DFT results

With transition-state theory on PBE0-D3(BJ), we obtain for the gas-phase reaction AgEt → AgH + C2H4 (remark: not checked against measurements) a log10(k∞/s⁻¹) at 200 °C of -12.2, a log10(k∞/s⁻¹) at 300 °C of -7.8 and a log10(k∞/s⁻¹) at 400 °C of -4.7. With HSE06 on r2SCAN geometries, we obtain for an O atom (bonded to 3 In and 1 Zn; 2.67 Å from the defect) at an O vacancy holding one H (charge +1; as H on metal; the missing O was bonded to 3 In and 1 Ga; nearest metals In at 1.9 Å, In at 2.2 Å, In at 2.6 Å, Ga at 2.7 Å and In at 3.8 Å) in amorphous InGaZnO_x (In/Ga/Zn molar ratio 3/2/1) (remark: such values missed their lab check; a learned potential made the glass) a C_Q(¹⁷O) of 3.43 MHz. With HSE06-D3(BJ)//r2SCAN+rVV10, we obtain for the reaction [CH3O3S]* + MoCl5 → Cl* + [CH3O3S]MoCl4 at a full inhibitor layer of methanesulfonic acid (bound by MeSO3H + OH* → CH3SO3* + H2O; 3.6 per nm²), less one molecule per cell, on a-Al₂O₃ (7.2 OH/nm²) (slab cell with a surface area of 1.11 nm²) (remark: not checked against measurements; one patch of a glass that a learned potential made; the slab has a lower form) a reaction energy from the separated reactants to the separated products of 0.76 eV. With HSE06 hybrid DFT, we obtain for P on Se's site in free-standing monolayer InSe (remark: not checked against measurements) a formation energy when neutral (from black P and solid Se) of 2.05 eV. With LAK + Boltzmann transport, we obtain for bcc W(110) roughened by 0.75 monolayer of its own atoms on random lattice sites (mean value from 2 model surfaces, 114 Å² per periodic surface cell) (remark: the same calculation in r2SCAN missed its lab check) a drift-momentum loss fraction 1 − p on electron scattering (specular = 0) of 0.632, a surface-scattering contribution to the resistivity–thickness product per surface, thick-film limit, averaged over current directions of 10.32 μΩ cm nm, a one surface's contribution to (ρ − ρ0)d in a thick film with current along [001] of 13.83 μΩ cm nm and a one surface's contribution to (ρ − ρ0)d in a thick film with current along [11̄0] of 6.79 μΩ cm nm. With ωB97M-V//PBE0-D3(BJ), we obtain for the gas-phase reaction SnF2(OH)2 → SnF2(OH) + OH (remark: not checked against measurements) a bond-breaking enthalpy at 298 K of 360.2 kJ mol⁻¹, a Gibbs free energy change of the reaction at 298 K and 1 bar of 313 kJ mol⁻¹, a Gibbs free energy change of the reaction at 500 K and 1 bar of 281 kJ mol⁻¹ and a Gibbs free energy change of the reaction at 700 K and 1 bar of 250 kJ mol⁻¹. With RPBE//rev-vdW-DF2, we obtain for the reaction Ru(acac)2(CO)* → Ru(acac)(CO)* + acac* on Ru(10-15) (acac: acetylacetonate) (remark: this method puts whole depositions too far uphill) a reaction energy E_rxn, non-interacting separate adsorbates of -1.09 eV. With B3LYP-D4/C-PCM with no outer waters, we obtain for [Fe(C₃H₄N₂)(OH)(H₂O)₄]+ in aqueous media (octahedral, quintet, ligand bound by 1 ring N, protonated at ring N; ligand, in any protonation state: pyrazole) a highest vibrational wavenumber in the harmonic approximation of 3836 1/cm. Calculations on an O atom (bonded to 1 In and 3 Zn at 1.93 to 2.16 Å) in glassy InGaZnO₄ (undefected host, quenched structure no. 5) with HSE06 on r2SCAN geometries (remark: such values missed their lab check; a learned potential made the glass) yield a C_Q(¹⁷O) of 1.69 MHz. Calculations on an O atom (bonded to 1 In, 1 Ga and 1 Zn; 2.57 Å from the defect) at an O vacancy holding one H (charge +1; as H on metal; the missing O was bonded to 1 In, 1 Ga and 2 Zn; nearest metals Ga at 1.8 Å, Zn at 1.9 Å, In at 2.4 Å, Zn at 2.6 Å and Ga at 3.6 Å) in amorphous InGaZnO_x (In/Ga/Zn molar ratio 1/3/2) with LAK on r2SCAN geometries (remark: such values missed their lab check; a learned potential made the glass) yield a C_Q(¹⁷O) of 5.32 MHz. Calculations on an O atom (in C7H5CoO2; bonded to C; accepting an H bond from O) of reacted CoCp(CO)2 (inserted into a surface Si-O bond) on SiO₂ (amorphous, dried, strained and exposed Si, free OH: 1.4/nm²) (coverage = 0.69/nm2) with PBEsol ΔSCF on r2SCAN+rVV10 geometries (remark: not checked against measurements; one small patch, and a learned potential made the glass; the surface is metastable, as it has a lower form; other products may be lower) yield a core-level O 1s binding-energy shift (relative to O bonded to C in gaseous CoCp(CO)2) of 0.39 eV. With r2SCAN meta-GGA, we obtain for Pd/Si-terminated Fe2P-type Pd2Si(0001) with a flat, clean surface (cut with its top layer 1.75 Å above the next (Pd/Si) layer, termination variant 1, primitive surface cell) an outermost interlayer spacing change (+ expansion, − contraction) of -10.0 %.